- PdRe2O8 (C2221): G0W0 from r2SCAN, before the exciton calculated E_g (G0W0, no excitonic correction) 3.15 eV
- SbAs9Cl26 (P1, #1): G0W0 from r2SCAN, before the exciton calculated E_g (G0W0, no excitonic correction) 3.13 eV
- wurtzite gallium nitride (P63mc, #186): G0W0 from r2SCAN, before the exciton calculated E_g (G0W0, no excitonic correction) 3.50 eV
- C8H10BN (P21, #4): G0W0 from r2SCAN, before the exciton calculated E_g (G0W0, no excitonic correction) 3.40 eV
- orthorhombic lithium titanyl phosphate: G0W0 from r2SCAN, before the exciton calculated E_g (G0W0, no excitonic correction) 6.10 eV
- silicon nitride (P3, #143): G0W0 from r2SCAN, before the exciton calculated E_g (G0W0, no excitonic correction) 6.88 eV
- SbAsO4 (P21/m, #11): G0W0 from r2SCAN, before the exciton calculated E_g (G0W0, no excitonic correction) 5.66 eV
- LaGaN2 (Pbca, #61): G0W0 from r2SCAN, before the exciton calculated E_g (G0W0, no excitonic correction) 3.22 eV
- LiTiO(AsO4) (C2/c): G0W0 from r2SCAN, before the exciton calculated E_g (G0W0, no excitonic correction) 4.94 eV
- C8H8BNF2 (P21, #4): G0W0 from r2SCAN, before the exciton calculated E_g (G0W0, no excitonic correction) 3.48 eV
- K2NaAlH2F4 (I4/mmm, #139): G0W0 from r2SCAN, before the exciton calculated E_g (G0W0, no excitonic correction) 9.97 eV
- GeIrSe (P21/c, #14): G0W0 from r2SCAN, before the exciton calculated E_g (G0W0, no excitonic correction) 1.34 eV